| crystal | symmetry | case | theory | remark | result |
|---|---|---|---|---|---|
| amorphous Al2O3 on amorphous InGaZnO4 | - | O atom (bonded to 2 Ga at 1.88 to 1.98 Å and 1 Zn at 1.97 Å; 2.9 Å from the defect's centre; 2.6 Å into the amorphous InGaZnO4 from the interface) at a Ga vacancy with added 2 H (charge -1; 2.0 Å into the amorphous InGaZnO4 from the interface) in a stack | r2SCAN ΔSCF on HSE06 geometries | atoms' shifts narrowly missed their lab check; one small model of the interface; includes a wider rearrangement of the stack; a lower structure may be missing | XPS binding-energy shift of O 1s from the same atom's defect-free value -0.41 eV |
| Ag | Fm-3m | O trapped at a vacancy, O next to 4 Ag | DFT-r2SCAN | - | lowest of the three local vibrational mode energies of O (host atoms fixed) 23 meV; O LVM energy (middle of 3 modes, fixed host) 28 meV; ħω_max of the three O modes (fixed host) 28 meV |
| reaction Zn(C2H5)(hfac)* → Zn(hfac)* + C2H5* on Rh(111) | - | hfac: hexafluoroacetylacetonate | optB88-vdW//rev-vdW-DF2 | this method puts whole depositions too far uphill | reaction energy for separately adsorbed reactants and products -0.07 eV |
| bare Mo(110) | - | reaction Mo(CO)6 → Mo(CO)6* (between the inhibitors) at a full inhibitor layer of butylamine (bound by BuNH2 → C4H10N* + ½ H2; 5.9 per nm²), less one molecule per cell,, 1.54 nm² cell, gas at 10 Pa | transition-state theory on r2SCAN+rVV10 | not checked against measurements; from a constrained structure, not a true saddle; its electronic state is in doubt; the top may be a constrained point on the way into the layer; with estimated vibrations | log₁₀ of the net reaction rate per surface site (s⁻¹) at 150 °C, side reactions ignored -14.7; log₁₀ of the net reaction rate per surface site (s⁻¹) at 250 °C, side reactions ignored -12.5; log₁₀ of the net reaction rate per surface site (s⁻¹) at 350 °C, side reactions ignored -11.0 |
| Mo(NH)(OH)* → Mo(H2O)N* on the Mo/N-terminated β-Mo2N(001) surface | - | - | rev-vdW-DF2 | - | nitrogen-hydrogen distance in the activated complex (bond being broken) 1.31 Å; hydrogen-oxygen distance in the activated complex (bond being formed) 1.25 Å; ν‡ (magnitude of the imaginary frequency, fixed slab) 1320 cm-1; transition-state net Bader charge of the adsorbate -0.43 e; zero-point energy correction to the forward activation energy -0.12 eV |
| the reaction AlCpCl* → AlCl* + (Cp)* on Al/Ir-terminated IrAl(110) | - | - | harmonic transition-state theory on RPBE//rev-vdW-DF2 | - | log10(k_1/s⁻¹), forward step, T = 200 °C 9.6; log10(k_1/s⁻¹), forward step, T = 300 °C 10.3; log10(k_1/s⁻¹), forward step, T = 400 °C 10.8; lg(k_rev/s⁻¹) at 300 °C, site-normalised, unit coverages 9.8 |
| isolated Mo atom on suspended defect-free single-layer 2H-MoS2, strained 6% biaxially in tension | - | at the transition state for passing through | r2SCAN+rVV10 | - | distortion energy of the sheet 3.07 eV |
| the gas-phase reaction LaCp2(NMe2) → LaCp2 + NMe2 | - | - | r2SCAN-D4//PBE0-D3(BJ) | not checked against measurements | bond-breaking enthalpy at 298 K 314.9 kJ/mol |
| 2H-tungsten diselenide | P63/mmc | rhodium substitutional on tungsten (Rh_W) | r2SCAN+rVV10 with HSE06 band edges | less sure for a partly filled d or f shell | (0/+) charge transition level above the VBM 0.56 eV; (0/+) charge transition level below the CBM 0.95 eV; (-/0) charge transition level above the VBM 0.81 eV; (-/0) charge transition level below the CBM 0.69 eV |
| an extra Ga atom in amorphous silicon oxycarbide with 9% C and no H | - | charge +2, Fermi level at mid-gap, mean over cells' lowest sites | DD-PBE0 on r2SCAN geometries | not checked against measurements; the glass is a bond-switching model; charge or spin leaves the guest in some cells | solution energy with a gas-phase Ga atom as reference 0.13 eV |
| ZrF4 + CH3 → ZrF3 + CH3F (abstraction, gas phase) | - | - | transition-state theory with Eckart tunneling on r2SCAN-D4//ωB97X-D3(BJ) | not checked against measurements | log10 of the high-pressure-limit rate constant (cm³ molecule⁻¹ s⁻¹) at 100 °C -37.7; log10 of the high-pressure-limit rate constant (cm³ molecule⁻¹ s⁻¹) at 200 °C -32.1; log10 of the high-pressure-limit rate constant (cm³ molecule⁻¹ s⁻¹) at 300 °C -28.5; log10 of the high-pressure-limit rate constant (cm³ molecule⁻¹ s⁻¹) at 400 °C -26.0 |
| diamond (carbon) | - | interstitial gold (Au_i) diffusion, path: the lowest for long-range travel, charge +1 | DFT-r2SCAN | - | migration barrier 5.17 eV |